{"compound": "monoclinic ZnSiO3", "space_group": "C2/m, No. 12", "system": "biaxially strained by -0.8% in the (010) plane", "method": "vdW-DF2", "strain energy Es [meV per atom]": 1.849, "average in-plane stress (tensile positive) [GPa]": -2.916}
{"compound": "rhombohedral MgSnAs2", "space_group": "R3m, No. 160", "system": "under uniaxial strain of +3% in the [0001] direction, other dimensions fixed", "method": "DFT-PBE", "strain energy Es [meV per atom]": 5.433, "tension-positive uniaxial stress [GPa]": 1.976}
{"compound": "tetragonal BaCa2PbO", "space_group": "P4/mmm, No. 123", "system": "biaxially strained by +1% in the (100) plane", "method": "DFT-PBEsol", "strain energy Es [meV per atom]": 1.188, "average in-plane stress (tensile positive) [GPa]": 0.685}
{"compound": "Dion–Jacobson layered perovskite CsLaNb2O7", "system": "+1.5% [001] uniaxial strain", "method": "DFT-PBEsol", "strain energy Es [meV per atom]": 0.660, "tension-positive uniaxial stress [GPa]": 1.079}